DFT results

| Formula | Symmetry | Case | Functional | Remark | Result |
|---|---|---|---|---|---|
| cubic ordered Si0.125Ge0.875 | P-43m, #215 | aluminum on the germanium site (next to 4 Ge), site fraction 1/56 | DFT-PBE | - | ΔE_sub 0.2 eV |
| MoSeS | - | sheet | GFN1-xTB (tight binding) | doubtful: the cell and its end members may not have kept one structure | alloy formation energy referenced to the corresponding MoS2 and MoSe2 sheets -12.23 meV atom⁻¹ |
| L10 AuCu(110) slab | - | 8.2-Å-thick slab | DFT-PBE | - | ⟨dNN⟩ 2.678 angstrom; z_max − z_min of the slab's atomic positions 6.183 angstrom; shortest interatomic contact 2.660 angstrom |
| trigonal ordered W0.25Mo0.75N | P-3m1, #164 | neutral molybdenum-on-tungsten antisite defect, supercell size: 32 atoms | DFT (LDA) | - | electronic DOS in a window of about ±0.4 eV centered on the Fermi energy 0.421 states/eV per atom |
| trigonal Mo3Si5C8 | P3m1, #156 | nitrogen on the carbon site (site 4 of 8), N doping level: 4.17% | DFT-r2SCAN | - | unit-cell edge length a 3.086 angstrom; length of lattice vector c 21.82 angstrom; average bond length at the dopant site (4 nearest neighbors) 1.939 angstrom; change in average atomic volume -0.585 % |
| trigonal ordered InSe0.75S0.25 | P3m1, #156 | bismuth on the selenium site (site 2 of 3), Bi doping level: 8.33% | HSE03 | - | theoretical widest gap in the density of states around EF 0.559 eV; theoretical gap between the highest occupied and lowest unoccupied levels 0.000 eV |
| tetragonal TeMoO6 | P4mm, #99 | - | DFT-PBE | - | V/N 14 Å^3/atom |
| monoclinic LiGaCl4 | C2/m, #12 | - | PET-OMAD-S+D3(BJ) (machine-learned potential) | - | ΔEf -1.5 eV per atom |
| tetragonal Cu2CdSiSe4 | I-4, #82 | neutral selenium interstitial, pure-element reservoirs, 32-atom supercell | PET-OMAD-S (machine-learned potential) | - | defect formation energy 1.8 eV |
| cubic Li3Cd(110) slab | Fm-3m, #225 | 13.9-Å-thick slab | DFT-PBE | doubtful: it includes the strain energy of another functional's geometry | surface energy 0.6 J/m^2 |
| monoclinic Na4SiGeS5O | Cm, #8 | - | DFT-PBE | - | average distance between each O atom and its closest neighbour 1.697 angstrom; average distance between each S atom and its closest neighbour 2.152 angstrom |
| CdI2-type TiTe2 | - | two-dimensional crystal, 3-layer | PBE+D3(BJ) | - | energy of cleavage 0.7 J/m^2 |
| FeB-type HfSi(100) slab | Pnma, #62 | 10.3-Å-thick slab | DFT-r2SCAN | doubtful: it includes the strain energy of another functional's geometry | surface energy 2.6 J/m^2 |
| LuS | - | (001)-oriented slab, t ≈ 11 Å, outermost Lu atoms replaced with Y | DFT-PBE | - | theoretical bandgap energy 0.0 eV |
| PtSeTe | P3m1 | (11-20) surface, 7.8 Å film | DFT-PBEsol | - | work function φ 5.1 eV |
| orthorhombic WVS4 | Pmmn, #59 | two-dimensional crystal, 2-layer | optB88-vdW | - | DOS(EF) 0.457 states/eV per atom |